crystal	case	theory	remark	result
clean Ru(0001)	band of the symmetric Ru-C stretch of CH2 bonded to C and three Ru (mixed with the skeletal bend at Ru bonded to C and 9 Ru; one mode per cell) at the reacting site after the step ZnEt2 → ZnEt* + Et*, 1.0 nm² per periodic cell	DFT (PBEsol)	such values missed their lab check in r2SCAN+rVV10; the product may have lower forms	harmonic wavenumber 382 cm^-1
clean Mo(110)	band of the in-plane vibration of H bonded to three Mo (mixed with the up-and-down vibration of H bonded to three Mo; the lower in wavenumber of 2 such; one mode per cell) at the reacting site before the step Et* + H* → C2H6 (earlier: C2H6 dissociates at a bond to H), 1.1 nm² per periodic cell	r²SCAN+rVV10	such values missed their lab check in r2SCAN+rVV10	harmonic wavenumber 831 cm^-1; harmonic frequency ω of the deuterated analog (D for H) 589 cm^-1
otherwise H-covered Ge(110)	band of the Ge-H stretch of GeH bonded to three Ge (one mode per cell) beside the reacting site before the step SiH2Cl2(g) → SiHCl2* + H* (at two bonded surface atoms (bare Ge and bare Ge)), 1.4 nm² cell	DFT (PBEsol)	-	harmonic wavenumber 1958 cm^-1
α-cristobalite SiO2(101) surface with 4.9 single silanol groups per nm²	band of the antisymmetric C-H stretch of CH3 bonded to O (6 modes per cell) at the reacting site before the step O-Hf(OMe)3* + H2O → O-Hf(OH)(OMe)2* + MeOH (earlier: Hf(OMe)4 monomer binds at O-H and loses OMe as MeOH), 1.6 nm² per periodic cell	DFT (PBEsol)	such values missed their lab check in r2SCAN+rVV10	intensity-weighted average harmonic wavenumber 2988 cm^-1